α-cristobalite SiO$_{2}$(101) with a single-silanol density of 4.9 nm⁻², band of the O-H stretch of OH bonded to Hf and Zr (one mode per cell) at the reacting site after the step Zr-O-H* + Hf(NMe2)4 → Zr-O-Hf(NMe2)3* + HNMe2 (earlier: ZrCl4 binds at O-H and loses Cl as HCl, then H2O replaces the grafted group's Cl with OH, releasing HCl (three times)), in-plane cell area of 1.6 nm²
functional: r2SCAN+rVV10
remark: such values missed their lab check in r2SCAN+rVV10; the product may have lower forms
ω$_{harm}$: 3825 cm⁻¹
anharmonic wavenumber ν̃_anh (Morse approximation): 3637 cm⁻¹
vibrational wavenumber in the harmonic approximation with hydrogen exchanged for deuterium: 2786 cm⁻¹